DFT results

| Compound | Space group | System | Method | Remark | Result |
|---|---|---|---|---|---|
| Mg4ZnS4Te | Cm | - | r2SCAN meta-GGA | - | direction-averaged hole mass m_h (harmonic mean) 0.340 m_e |
| Cu3AsSe4 | P-43m | Si substituting for As, 1 in 8 | r²SCAN+SOC | - | N(E) within ~0.4 eV of E_F 0.440 states/eV per atom |
| La2ScZn | P4mm | (110) surface, 10.0 Å film | N12-SX | - | calculated band gap E_g 0.00 eV |
| WMoSeTe3 | Pmm2 | substitutional bromine on the tellurium site (site 1 of 3), 1 in every 12 substituted | vdW-DF2 | - | calculated largest energy gap near the Fermi level 0.387 eV; calculated energy separation between the highest filled and lowest empty states 0.000 eV |
| InSiTe3 | P-31m | isolated sheet, 3-layer-thick film | SevenNet-l3i5+D3(BJ) (machine-learned potential) | - | cleavage energy E_cl 0.30 J/m2 |
| Nb6Ni7 mu phase | - | (10-11) surface plane, d_slab = 4.1 Å | HISS | - | vacuum work function 4.04 eV |
| Pb4SnS2Se3 | R3m | Cl substituting for Se (site 3 of 3), 1 in 12 | DFT-LDA | doubtful: it includes the strain energy of another functional's geometry | substitutional energy -0.36 eV |
| epsilon-In2S3 | - | substitutional niobium on the indium site, 1 in every 12 substituted | r2SCAN meta-GGA | doubtful: two programs disagree under PBEsol | cell length c 17.67 Å |
| WMoIrRh | Pmmm | - | r2SCAN meta-GGA | - | unit-cell parameter a 3.876 Å; b-axis lattice constant 3.887 Å; cell length c 3.899 Å |
| La4Sn3 | I-43d | - | DFT (PBEsol) | - | ν_H 0.266 |
| scheelite-type RbReO4 | - | (001) surface plane, d_slab = 16.2 Å | AM05 | - | valence band maximum below the vacuum level 7.32 eV |
| double perovskite Sr2AlTaO6 | Fm-3m | - | HSEsol | - | calculated largest energy gap near the Fermi level 5.224 eV; calculated energy separation between the highest filled and lowest empty states 5.224 eV |